Computed values

triclinic molybdenum oxide Mo2O5 (space group P-1) | DFT-HSE06 | calculated least direct gap 1.51 eV | density 4.02 g/cm³
monoclinic ScAlSiO5 (space group C2/c) | the learned potential PET-MAD, at its own relaxed structure and not DFT's | volume in a learned potential, at its own relaxed structure 10.97 Å³ per atom | formation energy in a learned potential, at its own relaxed structures -3.360 eV per atom | energy above rivals in a learned potential, at its own relaxed structures 45 meV per atom
CrRu3 (space group P63/mmc), double counting: fixed, bands: pbesol, kelvin: 600 | PBEsol+DMFT at 600 K with a fixed double counting | magnetic ions' share of the states at the poorer edge of the gap by DMFT, taken as 0 if there is no gap or a wide band sets it 0.00 %
(131) orthorhombic Ti3BO surface (space group Cmcm) | DFT-r2SCAN | surface energy 2.29 J/m2
(20-1) monoclinic NO2 surface (space group P2_1/m) | r2SCAN+rVV10 | surface energy 0.20 J/m2
orthorhombic zirconium tantalum oxide ZrTa2O7 (space group Pnma) | r2SCAN+rVV10 | calculated least direct gap 3.31 eV
tetragonal intermetallic Ta2OsIr (space group P4/mmm) | DFT-PBEsol | density 19.64 g/cm³ | energy above competing phases 69 meV/atom | states at Fermi level 0.90 per eV per atom
CsBiMn4Te3 (space group Amm2), (111) surface | r2SCAN+rVV10 | surface energy 0.55 J/m2
orthorhombic strontium fluoride SrF2 (space group Pnma) | DFT-r2SCAN | energy of formation -4.21 eV/atom; vs observed: SrF2 (Fm-3m): formation enthalpy -1215 kJ/mol, or -4.198 eV/atom (298 K)
hexagonal Be2CON2 (space group P6_3mc) | r2SCAN+rVV10 | calculated least direct gap 3.54 eV
tetragonal intermetallic Ta8Mn7In5 (space group P-4m2) | PBEsol+DMFT at 600 K with a fixed double counting, paramagnetic | paramagnet's gap by DMFT 0.0 eV | mass enhancement by DMFT 1.11 | electronic heat capacity coefficient γ by DMFT, per formula unit 20.1 mJ/(mol K²) | largest instantaneous local moment along one axis by DMFT 1.76 μB | lasting local moment by DMFT 0.09 μB
tetragonal copper aluminum tin phosphide CuAl2Sn2P5 (space group P-4) | r2SCAN+rVV10 | density 3.93 g/cm³ | energy above competing phases 6 meV/atom | cohesive energy 3.99 eV/atom